monoclinic Al3Pd7 (C2/m), biaxially strained by -1.6% in the (010) plane | GGA-PBEsol | average DOS within approximately ±0.2 eV of the Fermi level: 0.307 states/eV per atom | E_strain: 5.301 meV per atom | average of the two in-plane principal stresses (tension taken as positive): -3.866 GPa